| compound | system | theory | remark | result |
|---|---|---|---|---|
| NH2/NH-terminated β-Si3N4(0001) (6.0 and 6.0 nm⁻², respectively) | etch step (*N)2SiF2 + H2(g) → (*N)SiHF2 + *NH (H2 breaking the Si-N back bond; once the site has reacted with 1 HF; the site also has a dative bond to *NH2), 1.50 nm² supercell | RPBE//r2SCAN+rVV10 | r2SCAN+rVV10 missed its lab check on barriers | reaction barrier with respect to the adsorbed reactant 1.88 eV; saddle-point energy relative to the separated reactants 1.88 eV |
| Ge(100)-(2×1), with one SH and one H on each dimer, and every SH on the same side of the row | reaction S-H* + Hf(NMe2)4 → S-Hf(NMe2)3* + HNMe2 (first ligand exchange), 1.28 nm² cell | r2SCAN+rVV10 | this method missed its lab check on barriers; a barrierless path may exist; the reference surface relaxed to a lower form | activation energy with respect to the adsorbed reactant 0.02 eV; ΔETS with reactants at infinite separation as reference -0.67 eV; Ea,rev (from adsorbed products) 0.91 eV; ΔE‡_overall, largest rise from any state to a subsequent one, desorption step included 0.44 eV |
| Si(001)-(2×1):H surface with SB steps of the nonrebonded type, bare only at the reaction site | reaction SiH3* + H* → SiH2* + H2(g) (elimination from an adsorbed fragment; the group's H leaves with the other site's H) at two neighbouring atoms of a step's edge (Si-SiH3 and Si-H), 4.73 nm² supercell | r2SCAN+rVV10 | not checked against measurements | Ea 2.59 eV |
| clean α-Al2O3(0001) | etch step *Al + *OH + HCl(g) → *Al-Cl + H2O(g) (HCl turning OH into H2O; once the site has reacted with 1 HCl), 1.37 nm² supercell | RPBE//r2SCAN+rVV10 | not checked against measurements; a barrierless path may exist; the barrier may be largely the molecule's release from another site | reaction barrier with respect to the adsorbed reactant 0.48 eV; saddle-point energy relative to the separated reactants 0.04 eV; reverse activation barrier relative to the adsorbed products 0.85 eV; max_(i<j) (Ej − Ei) along the reaction path, including desorption 0.64 eV |
| silanol-terminated alpha-cristobalite SiO2 (101) surface, 4.9 OH nm⁻², all single silanols | etch step (*NH)2(*O)SiF + HF(g) + HF(g) → (*NH)(*O)SiF2···*NH2 + HF(g) (HF adding across the Si-N back bond, with a second HF as the proton's relay; NH in place of two of the site's O neighbours), 1.63 nm² supercell | r2SCAN+rVV10 | this method missed its lab check on barriers; a higher saddle may lie on the way; the saddle covers only a later part of the step | reaction barrier with respect to the adsorbed reactant 0.41 eV; saddle-point energy relative to the separated reactants -0.73 eV |
| otherwise H-terminated Si(110) | reaction GeH4(g) → GeH3* + H* (dissociative adsorption; GeH3 goes to the Si atom and H to the Ge atom) at two bonded surface atoms (bare Si and bare Ge), 1.25 nm² supercell | RPBE//r2SCAN+rVV10 | r2SCAN+rVV10 missed its lab check on barriers; a lower path may exist; one fragment hasn't reached its own site | activation energy with respect to the adsorbed reactant 0.66 eV; ΔETS with reactants at infinite separation as reference 0.81 eV; overall reaction barrier, maximum energy rise from any state to a subsequent state 0.81 eV |
| bare Cu(111) | reaction SiMe(NMe2)3 → C7H20N3Si* + H* (by C-H scission; SiMe(NMe2)3 = tris(dimethylamino)(methyl)silane), 0.88 nm² cell | rev-vdW-DF2//r2SCAN+rVV10 | r2SCAN+rVV10 missed its lab check on barriers | energy barrier with respect to the adsorbed state 0.74 eV; ΔE‡ relative to the separated reactants 0.14 eV |
| hydroxyl-covered (-111) face of monoclinic-phase HfO2 with 2.3 singly coordinated and 2.3 bridging OH species per nm² | reaction OH* + aniline → NHPh* + H2O, surface cell area 1.31 nm² | ωB97M-V//r2SCAN+rVV10 | r2SCAN+rVV10 missed its lab check on barriers; a lower path may exist; an unconfirmed saddle | energy barrier with respect to the adsorbed state 1.32 eV; ΔE‡ relative to the separated reactants -0.50 eV |
| bare Ru(0001) | reaction triazole → C2H2N3* + H* (by C-H scission; triazole = 1,2,4-triazole), 1.01 nm² cell | optB88-vdW//r2SCAN+rVV10 | r2SCAN+rVV10 missed its lab check on barriers | energy barrier with respect to the adsorbed state 0.15 eV; ΔE‡ relative to the separated reactants -1.02 eV |
| clean As-terminated Si(001)-(2×1) | reaction Bi (adatom) + As (top layer) → Bi (top layer) + As (adatom) (an adatom's exchange into the top layer), 2.36 nm² supercell | HSE06-D3(BJ)//r2SCAN+rVV10 | not checked against measurements; its electronic state is in doubt | Ea 1.73 eV; activation energy of the reverse reaction 1.06 eV |
| bare TiN(100) surface | reaction [C4H9S]* + Zr(NMe2)4 → NMe2* + [C4H9S]Zr(NMe2)3 (Zr(NMe2)4 = tetrakis(dimethylamido)zirconium) at a full inhibitor layer of butanethiol (bound by BuSH → C4H9S* + ½ H2; 5.6 per nm²), less one molecule per cell,, surface cell area 1.78 nm² | optB88-vdW//r2SCAN+rVV10 | not checked against measurements; a higher saddle may lie on the way; from a constrained structure, not a true saddle; its electronic state is in doubt; the reference layer relaxed to a lower form | energy barrier with respect to the adsorbed state 3.39 eV |
| bare Co(0001) surface | reaction Ta(NMe2)5 → C10H29N5Ta* + H* (by C-H scission; Ta(NMe2)5 = pentakis(dimethylamido)tantalum), surface cell area 0.84 nm² | rev-vdW-DF2//r2SCAN+rVV10 | r2SCAN+rVV10 missed its lab check on barriers; crowded by its periodic images | energy barrier with respect to the adsorbed state 0.42 eV; ΔE‡ relative to the separated reactants -0.76 eV |
| otherwise hydrogen-covered (0001) face of 4H-SiC with bilayer steps | reaction SiH2(g) → SiH2* (addition to dangling bonds; one Si atom bonds to the bare site) at a bare C atom at a step's edge, adjacent C-H group, surface supercell of 2.62 nm² | r2SCAN+rVV10 | this method missed its lab check on barriers; no saddle was found | ΔE‡ (from the start of the path) 0.00 eV |
| Al(111) with 3.6×10¹⁴ Cl/cm² on its terrace | etch step *AlCl + *Cl → AlCl2(g) (the Al is an adatom, and takes Cl from the terrace), 1.10 nm² supercell | rev-vdW-DF2//r2SCAN+rVV10 | not checked against measurements; another form of the site takes a further ligand with no barrier; other bonds change too; the saddle may be that of another motion | ΔE‡ relative to the initial state 0.36 eV; reverse activation barrier relative to the adsorbed products 0.45 eV |